At the r2SCAN+rVV10 level, TbPuPBr2 (space group P3m1) shows a number of electrons in occupied 4p states per Br atom of 5.2 and an occupied Br 4p band center relative to the Fermi level of -4.63 eV.

At the r2SCAN meta-GGA level, YBe3As3 (space group R-3) shows a m* of holes parallel to the (001) plane of 0.24 m_0 and an effective mass of holes in the c direction of 0.45 m_0.

According to r2SCAN+rVV10, C32H24Cl2Cu2N4O6 (space group P-1) has a computed E_gap of 1.66 eV.

At the r2SCAN+rVV10 level, Pb6Bi2Se2S7 (space group R-3m) shows a shortest Bi–Se bond length of 2.85 Å and a shortest Pb–S bond length of 2.96 Å.